First-principles data

formula & space group & case & observed & method & result \\
\hline
triclinic LaNi$_2$AsO$_6$ & P1 & - & - & r2SCAN+U+rVV10 & atomic volume 12.1 Å³ per atom \\
tsumoite (BiTe) & - & - & - & r2SCAN+D4, with faces that a learned potential relaxed and DFT didn't & E$_f$ (5 nm NP, from slabs relaxed by MLIP, not DFT) -0.123 eV per atom \\
antiperovskite Mn$_3$ZnN & - & (310)-oriented surface & - & r²SCAN & specific surface energy 1.65 J m-2 \\
cubic perovskite KMgF$_3$ & - & - & - & r2SCAN+U, scaled to measurement & r²SCAN+U emission energy E$_{em}$ of Mn²⁺ 2.01 eV \\
tetragonal Ta$_4$NbC$_4$ & I4/m & - & - & r²SCAN & bulk modulus 282 GPa \\
trigonal Mg$_4$HfTa$_7$N$_{12}$ & P-31m & neutral $\mathrm{V_{N}}$ & - & r²SCAN & change in net spin moment caused by a single vacancy 0.00 μ_B \\
hexagonal InTe & P6$_3$/mmc & - & - & r²SCAN & G 10 GPa; modulus of elasticity in tension 24 GPa \\
monoclinic Li$_4$Ni$_3$Ti$_3$Sb$_2$O$_{16}$ & Cm & - & - & r2SCAN+U & E$_f$ -2.26 eV per atom \\
triclinic Ba$_2$Sb$_2$O$_7$ & P-1 & - & - & r²SCAN & E$_f$ -2.12 eV per atom \\
tetragonal CaCu$_2$Si$_2$ & I4/mmm & - & - & r2SCAN+rVV10 & elongation of the Wulff shape 1; flatness of the Wulff polyhedron 1.05; Wulff area fraction of the main facet family 39 %; area-averaged γ of the equilibrium crystal shape (ECS) 1.429 J m-2; formation energy of a 5 nm nanoparticle -0.259 eV per atom; sphericity of the Wulff shape 0.95 \\
tetragonal NH$_4$GaF$_4$ & I4/mcm & - & - & r²SCAN & ε$_{elec}$ from r2SCAN 2.17 \\
trigonal BaMgO$_2$ & P3$_1$21 & $\mathrm{H_{i}}$ & - & derived from HSE06, and from the study of a defect (r2SCAN, against HSE06's band edges) & E$_{form}$(H⁺) at the H donor level 1.52 eV \\
monoclinic ZnSnP$_4$O$_{12}$ & C2/c & - & - & r²SCAN & bulk modulus 44 GPa \\
ThNi3B & Imma & - & - & r2SCAN+rVV10 & magnetic moment per atom 0.00 μB per atom \\
rhombohedral NaBiTe$_2$ & R-3m & - & - & r²SCAN & crystallographic density D$_x$ 6.13 g/cc; decomposition energy (negative if stable) -57 meV/atom; cohesive energy (E$_{coh}$) 2.62 eV per atom \\
chalcopyrite CdSiAs$_2$ & - & - & density 5.12 g/cm³ (chalcopyrite, X-ray density, X-ray diffraction) & r2SCAN+D4 & crystallographic density D$_x$ 5.09 g/cc; decomposition energy (negative if stable) -51 meV/atom \\